DFT results

- Rh2Ga9 in P21/c, monoclinic, r2SCAN-relaxed structure, b < a < c: LAK + Boltzmann transport with a constant mean free path (remark: not checked against measurements) transverse orbital magnetoresistance Δρ/ρ (averaged over three axes, with field times mean free path at 100 T nm) 3.2 %, transverse orbital magnetoresistance Δρ/ρ (averaged over three axes, with field times mean free path at 1000 T nm) 59 %, longitudinal orbital magnetoresistance Δρ/ρ (averaged over three axes, with field times mean free path at 100 T nm) 1.6 %, longitudinal orbital magnetoresistance Δρ/ρ (averaged over three axes, with field times mean free path at 1000 T nm) 25 %
- Sr2Rh in Fm-3m, r2SCAN structure: r²SCAN+SOC + Boltzmann transport with a constant mean free path (remark: not checked against measurements; the lattice has imaginary phonons at 295 K in one or more functionals) transverse orbital magnetoresistance Δρ/ρ (averaged over three axes, with field times mean free path at 100 T nm) 0.37 %, transverse orbital magnetoresistance Δρ/ρ (averaged over three axes, with field times mean free path at 1000 T nm) 23 %, longitudinal orbital magnetoresistance Δρ/ρ (averaged over three axes, with field times mean free path at 100 T nm) 0.63 %, longitudinal orbital magnetoresistance Δρ/ρ (averaged over three axes, with field times mean free path at 1000 T nm) 28 %
- SrZnSb2 in Pnma, orthorhombic, relaxed using the r2SCAN functional, b the shortest axis and a the longest: r²SCAN + Boltzmann transport with a constant mean free path (remark: not checked against measurements; without dispersion, so weakly bound layers or chains may lie too far apart; its Fermi surface is small, so slight doping could change this greatly) transverse orbital magnetoresistance Δρ/ρ (averaged over three axes, with field times mean free path at 100 T nm) 12 %, transverse orbital magnetoresistance Δρ/ρ (averaged over three axes, with field times mean free path at 1000 T nm) 230 %, longitudinal orbital magnetoresistance Δρ/ρ (averaged over three axes, with field times mean free path at 100 T nm) 1.8 %, longitudinal orbital magnetoresistance Δρ/ρ (averaged over three axes, with field times mean free path at 1000 T nm) 19 %
- LaMgAg in P-62m, hexagonal, crystal structure from r2SCAN: PBEsol + Boltzmann transport with a constant mean free path (remark: not checked against measurements) transverse orbital magnetoresistance Δρ/ρ (averaged over three axes, with field times mean free path at 100 T nm) 2.2 %, transverse orbital magnetoresistance Δρ/ρ (averaged over three axes, with field times mean free path at 1000 T nm) 65 %, longitudinal orbital magnetoresistance Δρ/ρ (averaged over three axes, with field times mean free path at 100 T nm) 1.3 %, longitudinal orbital magnetoresistance Δρ/ρ (averaged over three axes, with field times mean free path at 1000 T nm) 23 %
- stumpflite (PtSb), crystal structure from r2SCAN: r²SCAN + Boltzmann transport with a constant mean free path (remark: not checked against measurements) transverse orbital magnetoresistance Δρ/ρ (averaged over three axes, with field times mean free path at 100 T nm) 1.7 %, transverse orbital magnetoresistance Δρ/ρ (averaged over three axes, with field times mean free path at 1000 T nm) 38 %, longitudinal orbital magnetoresistance Δρ/ρ (averaged over three axes, with field times mean free path at 100 T nm) 0.64 %, longitudinal orbital magnetoresistance Δρ/ρ (averaged over three axes, with field times mean free path at 1000 T nm) 14 %
- 211 MAX phase vanadium aluminum carbide, crystal structure from r2SCAN: r²SCAN + Boltzmann transport with a constant mean free path (remark: not checked against measurements) transverse orbital magnetoresistance Δρ/ρ (averaged over three axes, with field times mean free path at 100 T nm) 0.84 %, transverse orbital magnetoresistance Δρ/ρ (averaged over three axes, with field times mean free path at 1000 T nm) 26 %, longitudinal orbital magnetoresistance Δρ/ρ (averaged over three axes, with field times mean free path at 100 T nm) 0.41 %, longitudinal orbital magnetoresistance Δρ/ρ (averaged over three axes, with field times mean free path at 1000 T nm) 11 %
- Li2IrGa in F-43m, cubic, crystal structure from r2SCAN: PBEsol + Boltzmann transport with a constant mean free path (remark: not checked against measurements) transverse orbital magnetoresistance Δρ/ρ (averaged over three axes, with field times mean free path at 100 T nm) 0.56 %, transverse orbital magnetoresistance Δρ/ρ (averaged over three axes, with field times mean free path at 1000 T nm) 20 %, longitudinal orbital magnetoresistance Δρ/ρ (averaged over three axes, with field times mean free path at 100 T nm) 0.23 %, longitudinal orbital magnetoresistance Δρ/ρ (averaged over three axes, with field times mean free path at 1000 T nm) 5.3 %
- BaGe3 in P63/mmc, r2SCAN structure: HSE06 + Boltzmann transport with a constant mean free path (remark: not checked against measurements) transverse orbital magnetoresistance Δρ/ρ (averaged over three axes, with field times mean free path at 100 T nm) 1.1 %, transverse orbital magnetoresistance Δρ/ρ (averaged over three axes, with field times mean free path at 1000 T nm) 27 %, longitudinal orbital magnetoresistance Δρ/ρ (averaged over three axes, with field times mean free path at 100 T nm) 0.54 %, longitudinal orbital magnetoresistance Δρ/ρ (averaged over three axes, with field times mean free path at 1000 T nm) 11 %
- ZrPtAl in P-62m, hexagonal, crystal structure from r2SCAN: r²SCAN+SOC + Boltzmann transport with a constant mean free path (remark: not checked against measurements) transverse orbital magnetoresistance Δρ/ρ (averaged over three axes, with field times mean free path at 100 T nm) 1.1 %, transverse orbital magnetoresistance Δρ/ρ (averaged over three axes, with field times mean free path at 1000 T nm) 35 %, longitudinal orbital magnetoresistance Δρ/ρ (averaged over three axes, with field times mean free path at 100 T nm) 0.47 %, longitudinal orbital magnetoresistance Δρ/ρ (averaged over three axes, with field times mean free path at 1000 T nm) 13 %
- orthorhombic YPdAl, r2SCAN-relaxed structure, b < a < c: PBEsol + Boltzmann transport with a constant mean free path (remark: not checked against measurements) transverse orbital magnetoresistance Δρ/ρ (averaged over three axes, with field times mean free path at 100 T nm) 2.2 %, transverse orbital magnetoresistance Δρ/ρ (averaged over three axes, with field times mean free path at 1000 T nm) 45 %, longitudinal orbital magnetoresistance Δρ/ρ (averaged over three axes, with field times mean free path at 100 T nm) 0.80 %, longitudinal orbital magnetoresistance Δρ/ρ (averaged over three axes, with field times mean free path at 1000 T nm) 14 %
- Ni4Au2Si7 in C2/m, monoclinic, relaxed using the r2SCAN functional, b the shortest axis and a the longest: HSE06 + Boltzmann transport with a constant mean free path (remark: not checked against measurements) transverse orbital magnetoresistance Δρ/ρ (averaged over three axes, with field times mean free path at 100 T nm) 1.7 %, transverse orbital magnetoresistance Δρ/ρ (averaged over three axes, with field times mean free path at 1000 T nm) 41 %, longitudinal orbital magnetoresistance Δρ/ρ (averaged over three axes, with field times mean free path at 100 T nm) 0.90 %, longitudinal orbital magnetoresistance Δρ/ρ (averaged over three axes, with field times mean free path at 1000 T nm) 19 %
- Li2PtH2 in Immm, orthorhombic, r²SCAN geometry, a < b < c setting: LAK + Boltzmann transport with a constant mean free path (remark: not checked against measurements) transverse orbital magnetoresistance Δρ/ρ (averaged over three axes, with field times mean free path at 100 T nm) 0.86 %, transverse orbital magnetoresistance Δρ/ρ (averaged over three axes, with field times mean free path at 1000 T nm) 26 %, longitudinal orbital magnetoresistance Δρ/ρ (averaged over three axes, with field times mean free path at 100 T nm) 0.84 %, longitudinal orbital magnetoresistance Δρ/ρ (averaged over three axes, with field times mean free path at 1000 T nm) 23 %
- GeNb3S6 in P63/mcm, hexagonal, crystal structure from r2SCAN: r²SCAN + Boltzmann transport with a constant mean free path (remark: not checked against measurements) transverse orbital magnetoresistance Δρ/ρ (averaged over three axes, with field times mean free path at 100 T nm) 1.9 %, transverse orbital magnetoresistance Δρ/ρ (averaged over three axes, with field times mean free path at 1000 T nm) 48 %, longitudinal orbital magnetoresistance Δρ/ρ (averaged over three axes, with field times mean free path at 100 T nm) 0.19 %, longitudinal orbital magnetoresistance Δρ/ρ (averaged over three axes, with field times mean free path at 1000 T nm) 1.2 %
- Mo3CoB3 in Cmcm, orthorhombic, r²SCAN geometry, a < b < c setting: PBEsol + Boltzmann transport with a constant mean free path (remark: not checked against measurements) transverse orbital magnetoresistance Δρ/ρ (averaged over three axes, with field times mean free path at 100 T nm) 3.9 %, transverse orbital magnetoresistance Δρ/ρ (averaged over three axes, with field times mean free path at 1000 T nm) 83 %, longitudinal orbital magnetoresistance Δρ/ρ (averaged over three axes, with field times mean free path at 100 T nm) 1.9 %, longitudinal orbital magnetoresistance Δρ/ρ (averaged over three axes, with field times mean free path at 1000 T nm) 26 %
- CsCl-type HfRh, crystal structure from r2SCAN: LAK + Boltzmann transport with a constant mean free path (remark: not checked against measurements; the lattice has imaginary phonons at 295 K in one or more functionals) transverse orbital magnetoresistance Δρ/ρ (averaged over three axes, with field times mean free path at 100 T nm) 0.73 %, transverse orbital magnetoresistance Δρ/ρ (averaged over three axes, with field times mean free path at 1000 T nm) 21 %, longitudinal orbital magnetoresistance Δρ/ρ (averaged over three axes, with field times mean free path at 100 T nm) 0.37 %, longitudinal orbital magnetoresistance Δρ/ρ (averaged over three axes, with field times mean free path at 1000 T nm) 9.7 %
- SrAlSi in P-6m2, r2SCAN structure: PBEsol + Boltzmann transport with a constant mean free path (remark: not checked against measurements) transverse orbital magnetoresistance Δρ/ρ (averaged over three axes, with field times mean free path at 100 T nm) 0.49 %, transverse orbital magnetoresistance Δρ/ρ (averaged over three axes, with field times mean free path at 1000 T nm) 23 %, longitudinal orbital magnetoresistance Δρ/ρ (averaged over three axes, with field times mean free path at 100 T nm) 0.29 %, longitudinal orbital magnetoresistance Δρ/ρ (averaged over three axes, with field times mean free path at 1000 T nm) 14 %
- ScOsGe in P-62m, r2SCAN structure: r²SCAN + Boltzmann transport with a constant mean free path (remark: not checked against measurements) transverse orbital magnetoresistance Δρ/ρ (averaged over three axes, with field times mean free path at 100 T nm) 0.96 %, transverse orbital magnetoresistance Δρ/ρ (averaged over three axes, with field times mean free path at 1000 T nm) 44 %, longitudinal orbital magnetoresistance Δρ/ρ (averaged over three axes, with field times mean free path at 100 T nm) 0.60 %, longitudinal orbital magnetoresistance Δρ/ρ (averaged over three axes, with field times mean free path at 1000 T nm) 23 %
- NbIr in Pmma, r2SCAN structure, axes b < c < a: r²SCAN+SOC + Boltzmann transport with a constant mean free path (remark: not checked against measurements) transverse orbital magnetoresistance Δρ/ρ (averaged over three axes, with field times mean free path at 100 T nm) 2.4 %, transverse orbital magnetoresistance Δρ/ρ (averaged over three axes, with field times mean free path at 1000 T nm) 50 %, longitudinal orbital magnetoresistance Δρ/ρ (averaged over three axes, with field times mean free path at 100 T nm) 0.48 %, longitudinal orbital magnetoresistance Δρ/ρ (averaged over three axes, with field times mean free path at 1000 T nm) 8.0 %
- CaPdCd2 in Pnma, r2SCAN structure, axes c < a < b: r²SCAN + Boltzmann transport with a constant mean free path (remark: not checked against measurements) transverse orbital magnetoresistance Δρ/ρ (averaged over three axes, with field times mean free path at 100 T nm) 4.5 %, transverse orbital magnetoresistance Δρ/ρ (averaged over three axes, with field times mean free path at 1000 T nm) 87 %, longitudinal orbital magnetoresistance Δρ/ρ (averaged over three axes, with field times mean free path at 100 T nm) 2.1 %, longitudinal orbital magnetoresistance Δρ/ρ (averaged over three axes, with field times mean free path at 1000 T nm) 35 %
- LaNi2Sn2 in I4/mmm, tetragonal, crystal structure from r2SCAN: PBEsol + Boltzmann transport with a constant mean free path (remark: not checked against measurements) transverse orbital magnetoresistance Δρ/ρ (averaged over three axes, with field times mean free path at 100 T nm) 1.0 %, transverse orbital magnetoresistance Δρ/ρ (averaged over three axes, with field times mean free path at 1000 T nm) 22 %, longitudinal orbital magnetoresistance Δρ/ρ (averaged over three axes, with field times mean free path at 100 T nm) 0.42 %, longitudinal orbital magnetoresistance Δρ/ρ (averaged over three axes, with field times mean free path at 1000 T nm) 9.4 %
- L12 TiPd3 in Pm-3m, r2SCAN structure: PBEsol + Boltzmann transport with a constant mean free path (remark: not checked against measurements) transverse orbital magnetoresistance Δρ/ρ (averaged over three axes, with field times mean free path at 100 T nm) 0.74 %, transverse orbital magnetoresistance Δρ/ρ (averaged over three axes, with field times mean free path at 1000 T nm) 37 %, longitudinal orbital magnetoresistance Δρ/ρ (averaged over three axes, with field times mean free path at 100 T nm) 0.11 %, longitudinal orbital magnetoresistance Δρ/ρ (averaged over three axes, with field times mean free path at 1000 T nm) 0.89 %
- A15 trimolybdenum silicide in Pm-3n, cubic, crystal structure from r2SCAN: r²SCAN+SOC + Boltzmann transport with a constant mean free path (remark: not checked against measurements) transverse orbital magnetoresistance Δρ/ρ (averaged over three axes, with field times mean free path at 100 T nm) 1.6 %, transverse orbital magnetoresistance Δρ/ρ (averaged over three axes, with field times mean free path at 1000 T nm) 35 %, longitudinal orbital magnetoresistance Δρ/ρ (averaged over three axes, with field times mean free path at 100 T nm) 0.18 %, longitudinal orbital magnetoresistance Δρ/ρ (averaged over three axes, with field times mean free path at 1000 T nm) 2.5 %
- LaRhIn in P-62m, r2SCAN structure: PBEsol + Boltzmann transport with a constant mean free path (remark: not checked against measurements) transverse orbital magnetoresistance Δρ/ρ (averaged over three axes, with field times mean free path at 100 T nm) 3.0 %, transverse orbital magnetoresistance Δρ/ρ (averaged over three axes, with field times mean free path at 1000 T nm) 64 %, longitudinal orbital magnetoresistance Δρ/ρ (averaged over three axes, with field times mean free path at 100 T nm) 1.8 %, longitudinal orbital magnetoresistance Δρ/ρ (averaged over three axes, with field times mean free path at 1000 T nm) 31 %
- Y5Ge3 in P63/mcm, r2SCAN structure: HSE06 + Boltzmann transport with a constant mean free path (remark: not checked against measurements) transverse orbital magnetoresistance Δρ/ρ (averaged over three axes, with field times mean free path at 100 T nm) 1.9 %, transverse orbital magnetoresistance Δρ/ρ (averaged over three axes, with field times mean free path at 1000 T nm) 42 %, longitudinal orbital magnetoresistance Δρ/ρ (averaged over three axes, with field times mean free path at 100 T nm) 0.82 %, longitudinal orbital magnetoresistance Δρ/ρ (averaged over three axes, with field times mean free path at 1000 T nm) 13 %
- Ti3AuH3 in Pm-3n, cubic, crystal structure from r2SCAN: PBEsol + Boltzmann transport with a constant mean free path (remark: not checked against measurements) transverse orbital magnetoresistance Δρ/ρ (averaged over three axes, with field times mean free path at 100 T nm) 2.0 %, transverse orbital magnetoresistance Δρ/ρ (averaged over three axes, with field times mean free path at 1000 T nm) 39 %, longitudinal orbital magnetoresistance Δρ/ρ (averaged over three axes, with field times mean free path at 100 T nm) 0.42 %, longitudinal orbital magnetoresistance Δρ/ρ (averaged over three axes, with field times mean free path at 1000 T nm) 4.4 %
- V2P in Pnma, r2SCAN structure, axes b < a < c: LAK + Boltzmann transport with a constant mean free path (remark: not checked against measurements) transverse orbital magnetoresistance Δρ/ρ (averaged over three axes, with field times mean free path at 100 T nm) 2.4 %, transverse orbital magnetoresistance Δρ/ρ (averaged over three axes, with field times mean free path at 1000 T nm) 50 %, longitudinal orbital magnetoresistance Δρ/ρ (averaged over three axes, with field times mean free path at 100 T nm) 1.3 %, longitudinal orbital magnetoresistance Δρ/ρ (averaged over three axes, with field times mean free path at 1000 T nm) 24 %
- AuAl in P21/m, monoclinic, r2SCAN-relaxed structure, b < a < c: PBEsol + Boltzmann transport with a constant mean free path (remark: not checked against measurements) transverse orbital magnetoresistance Δρ/ρ (averaged over three axes, with field times mean free path at 100 T nm) 2.2 %, transverse orbital magnetoresistance Δρ/ρ (averaged over three axes, with field times mean free path at 1000 T nm) 46 %, longitudinal orbital magnetoresistance Δρ/ρ (averaged over three axes, with field times mean free path at 100 T nm) 0.76 %, longitudinal orbital magnetoresistance Δρ/ρ (averaged over three axes, with field times mean free path at 1000 T nm) 15 %
- BaPb3 in R-3m, rhombohedral, crystal structure from r2SCAN: r²SCAN+SOC + Boltzmann transport with a constant mean free path (remark: not checked against measurements) transverse orbital magnetoresistance Δρ/ρ (averaged over three axes, with field times mean free path at 100 T nm) 3.5 %, transverse orbital magnetoresistance Δρ/ρ (averaged over three axes, with field times mean free path at 1000 T nm) 91 %, longitudinal orbital magnetoresistance Δρ/ρ (averaged over three axes, with field times mean free path at 100 T nm) 1.8 %, longitudinal orbital magnetoresistance Δρ/ρ (averaged over three axes, with field times mean free path at 1000 T nm) 32 %
- B2 LuMg in Pm-3m, r2SCAN structure: r²SCAN+SOC + Boltzmann transport with a constant mean free path (remark: not checked against measurements) transverse orbital magnetoresistance Δρ/ρ (averaged over three axes, with field times mean free path at 100 T nm) 0.84 %, transverse orbital magnetoresistance Δρ/ρ (averaged over three axes, with field times mean free path at 1000 T nm) 23 %, longitudinal orbital magnetoresistance Δρ/ρ (averaged over three axes, with field times mean free path at 100 T nm) 0.25 %, longitudinal orbital magnetoresistance Δρ/ρ (averaged over three axes, with field times mean free path at 1000 T nm) 5.2 %
- Pt5Bi8I3 in C2/m, r2SCAN structure, axes b < c < a: r²SCAN+SOC + Boltzmann transport with a constant mean free path (remark: not checked against measurements; without dispersion, so weakly bound layers or chains may lie too far apart) transverse orbital magnetoresistance Δρ/ρ (averaged over three axes, with field times mean free path at 100 T nm) 1.9 %, transverse orbital magnetoresistance Δρ/ρ (averaged over three axes, with field times mean free path at 1000 T nm) 81 %, longitudinal orbital magnetoresistance Δρ/ρ (averaged over three axes, with field times mean free path at 100 T nm) 0.89 %, longitudinal orbital magnetoresistance Δρ/ρ (averaged over three axes, with field times mean free path at 1000 T nm) 25 %
- CdMo6Se8 in R-3, r2SCAN structure: r²SCAN+SOC + Boltzmann transport with a constant mean free path (remark: not checked against measurements) transverse orbital magnetoresistance Δρ/ρ (averaged over three axes, with field times mean free path at 100 T nm) 1.4 %, transverse orbital magnetoresistance Δρ/ρ (averaged over three axes, with field times mean free path at 1000 T nm) 52 %, longitudinal orbital magnetoresistance Δρ/ρ (averaged over three axes, with field times mean free path at 100 T nm) 0.74 %, longitudinal orbital magnetoresistance Δρ/ρ (averaged over three axes, with field times mean free path at 1000 T nm) 23 %
- Lu5Sn3 in P63/mcm, hexagonal, crystal structure from r2SCAN: r²SCAN + Boltzmann transport with a constant mean free path (remark: not checked against measurements) transverse orbital magnetoresistance Δρ/ρ (averaged over three axes, with field times mean free path at 100 T nm) 3.1 %, transverse orbital magnetoresistance Δρ/ρ (averaged over three axes, with field times mean free path at 1000 T nm) 62 %, longitudinal orbital magnetoresistance Δρ/ρ (averaged over three axes, with field times mean free path at 100 T nm) 1.4 %, longitudinal orbital magnetoresistance Δρ/ρ (averaged over three axes, with field times mean free path at 1000 T nm) 22 %